First-principles data

Formula & Space group & Case & Functional & Work function φ [eV] & experiment \\
\hline
intermetallic FeBe5 & F-43m, no. 216 & (111)-oriented surface, outermost layer Be, subsurface Be and Fe & r2SCAN meta-GGA & 5.11 & - \\
Sr4AgZn3 & Pmm2 & (100) surface, ending in Sr2AgZn over Sr2Zn2 & r2SCAN meta-GGA & 2.84 & - \\
tantalum niobium molybdenum boride Ta2NbMoB4 & Amm2, no. 38 & (001)-oriented surface, outermost layer NbMo, subsurface 2 B & r2SCAN meta-GGA & 3.79 & - \\
gold tin iridium sulfide AuSnIrS3 & Cmcm, no. 63 & (010)-oriented surface, outermost layer Au, subsurface Sn & r2SCAN meta-GGA & 4.82 & - \\
delta′-LiAl3 & - & (100)-oriented surface, outermost layer 2 Al, subsurface LiAl & r2SCAN meta-GGA & 4.45 & - \\
LaMgPd2Ge2 & P-3m1 & (10-10) surface, ending in PdGe over PdGe & r2SCAN meta-GGA & 4.52 & - \\
La2Mg4CoCu & Amm2 & (001) surface, ending in half a plane of La over La and 2 Mg & r2SCAN meta-GGA & 2.70 & - \\
intermetallic Ca12Zn5In & Immm, no. 71 & (011)-oriented surface, outermost layer Ca, subsurface Zn & r2SCAN meta-GGA & 2.73 & - \\
IrSn4 & P3121 & (10-10) surface, ending in Sn over Ir & r2SCAN meta-GGA & 4.36 & - \\
hafnium nickel ruthenium antimonide Hf2NiRuSb2 & I-42d, no. 122 & (101)-oriented surface, outermost layer Ni, subsurface HfSb and Ni & r2SCAN meta-GGA & 3.97 & - \\
molybdenum nickel boride Mo3NiB3 & Cmcm, no. 63 & (001)-oriented surface, outermost layer half a layer of Ni, subsurface MoB & r2SCAN meta-GGA & 4.66 & - \\
palladium telluride Pd3Te2 & R32, no. 155 & (11-20)-oriented surface, outermost layer half a layer of Pd, subsurface 2 Te & r2SCAN meta-GGA & 4.52 & - \\
BaIrGe3 & I4mm & (101) surface, ending in Ge over Ge and Ir & r2SCAN meta-GGA & 4.68 & - \\
strontium germanide Sr5Ge3 & I4/mcm, no. 140 & (112)-oriented surface, outermost layer Sr, subsurface 2 Sr & r2SCAN meta-GGA & 2.37 & - \\
Ho3Ru2Ge3 & Cmcm & (001) surface, ending in Ho over Ru & r2SCAN meta-GGA & 3.12 & - \\
GeAsTe3 & P21/m & (100) surface, ending in Te over As & r2SCAN+rVV10 & 5.08 & - \\
La3Ni2As2N3 & I4/mmm, no. 139 & (101)-oriented surface, outermost layer Ni, subsurface As & r2SCAN meta-GGA & 3.41 & - \\
Cr2GeS4 & Fd-3m, no. 227 & (100)-oriented surface, outermost layer half a layer of Ge, subsurface 2 S & r2SCAN meta-GGA & 4.75 & - \\
strontium platinum antimonide SrPtSb & P-6m2, no. 187 & (0001)-oriented surface, outermost layer PtSb, subsurface Sr & r2SCAN+rVV10 & 5.13 & - \\
scandium selenide Sc3Se & Cmcm, no. 63 & (001)-oriented surface, outermost layer half a layer of ScSe, subsurface Sc & r2SCAN meta-GGA & 3.40 & - \\
intermetallic RhZn5 & Immm, no. 71 & (011)-oriented surface, outermost layer Zn, subsurface Rh & r2SCAN meta-GGA & 4.53 & - \\
barium scandium bismuth sulfide Ba2Sc2Bi2S & I4/mmm, no. 139 & (103)-oriented surface, outermost layer Bi, subsurface BaSc (out of Ba2Sc) and Bi & r2SCAN+rVV10 & 3.23 & - \\
intermetallic ErZn2 & Imma, no. 74 & (101)-oriented surface, outermost layer 2 Zn, subsurface 2 Zn & r2SCAN meta-GGA & 3.74 & - \\
palladium silicide Pd2Si & P4/nmm, no. 129 & (001)-oriented surface, outermost layer Pd, subsurface Si & r2SCAN meta-GGA & 4.44 & Pd2Si (P-62m): work function 5.1 eV (approximate mid-value of reported values) \\